DFT results

At the r2SCAN+rVV10 level, the band of the bend of OH bonded to Hf and Si (one mode per cell) at the reacting site before the step O-HfCl3* + H2O2 → O-HfCl2(OOH)* + HCl (earlier: HfCl4 binds at O-H and loses Cl as HCl) on low-cristobalite SiO2(101) (single-silanol coverage: 4.9 nm⁻²) (1.6 nm² supercell) (remark: such values missed their lab check in r2SCAN+rVV10) shows a harmonic frequency of 1136 1/cm and a harmonic frequency of the deuterated isotopologue (D replacing H) of 870 1/cm.